Simulation summary

| Formula | Space group | Case | Functional | Remark | Result |
|---|---|---|---|---|---|
| clean Mo(110) | - | reaction Et2S → C4H9S* + H* (by C-H scission; Et2S = diethyl sulfide), lateral cell area 1.12 nm², under 10 Pa of gas | transition-state theory on optB88-vdW//r²SCAN+rVV10 | r2SCAN+rVV10 missed its lab check on sticking probabilities; assumes that the H is carried off | log10 of the net rate per site in s⁻¹ at 150 °C, for this reaction in the absence of competing ones 4.4; log10 of the net rate per site in s⁻¹ at 250 °C, for this reaction in the absence of competing ones 4.4; log10 of the net rate per site in s⁻¹ at 350 °C, for this reaction in the absence of competing ones 4.3; log10 of the net rate per site in s⁻¹ at 450 °C, for this reaction in the absence of competing ones 4.3 |
| zinc blende GaAs | - | vacancy on the Ga sublattice (V$_{Ga}$), net magnetization 1 μB (q = -2), 0 μB (q = -3) | DFT-HSE06 | such values missed their lab check | 1D effective phonon energy ħΩ, charge -2, -2/-3 CCD 11 meV; lattice relaxation energy in charge state -3, starting from the relaxed structure of charge state -2 0.25 eV; Huang-Rhys parameter for charge state -3, from the relaxed geometry of charge state -2 18; 1D effective phonon energy ħΩ, charge -3, -2/-3 CCD 14 meV; emission bandwidth at 0 K for electron capture by a center of charge -2 0.15 eV |
| amorphous In-Ga-Zn oxide (In:Ga:Zn = 1:1:4) | - | Zn atom (bonded to 5 O; 3.63 Å from the defect) at an O vacancy (charge +2; the missing O was bonded to 2 In, 1 Ga and 1 Zn; nearest metals In at 1.9 Å, Zn at 2.0 Å, Ga at 2.4 Å, In at 2.6 Å and Zn at 3.2 Å) | DFT-r2SCAN | not checked against measurements; a learned potential made the glass; without the cell's charged background, about 0.2 eV higher per unit of positive charge; with the core hole its sign may differ | initial-state contribution to the Zn 1s binding energy shift from the average over Zn atoms in the defect-free film -0.35 eV; defect-induced initial-state shift in the Zn 1s binding energy of the same atom -0.34 eV |
| wurtzite GaN | - | F–vacancy complex (F$_{N}$–V$_{Ga}$), q = -1, point group Cs | RPBE at r²SCAN's lattice | - | mean bond length d_F–Ga from the defect F to its 3 nearest Ga atoms (72-atom host supercell, 1×1×1 k-mesh) 2.095 Å |
| Ru | Fm-3m | Li on Ru's site at the coherent twin boundary on (111) | PBEsol on r²SCAN geometries | not checked against measurements; the reference site may not be converged | segregation energy at the site closest to the fault plane (negative = bound) -0.008 eV; ΔE$_{seg}$ (most favorable site near the fault, negative = segregation favored) -0.127 eV |
| ordered Hf$_{0.5}$Zr$_{0.5}$O$_{2}$ | Pc, monoclinic | Mg-for-Hf substitution (Mg$_{Hf}$), ferroelectric orthorhombic phase with alternating (001) planes of Hf and Zr, q = -1, S = 1/2, near-C1 symmetry | DD-PBE0 on HSE06 geometries | - | spin population summed over all Hf atoms -0.01 electrons; spin population summed over all Mg atoms 0.00 electrons; spin population summed over all O atoms 1.03 electrons; spin population summed over all Zr atoms -0.02 electrons |
| the reaction NbCl5(g) + 2 SiCl4(g) + 13/2 H2(g) → NbSi2(s) + 13 HCl(g) | - | - | ωB97M-V with measured sublimation enthalpies and rev-vdW-DF2's formation energy of the solid | this method missed its lab check | ΔH$_{rxn}$(298 K) 6.62 eV |
| AlN(0001), with NH2 on three in four of the top Al atoms and NH3 on the rest, after replacing 9.0 NH2 per nm² by F | - | 1.00 nm² cell | HSE06//r²SCAN+rVV10 | the polar slab has an unscreened field | E$_{vac}$(modified) − E$_{vac}$(unmodified), each relative to the potential deep in the slab 1.89 eV |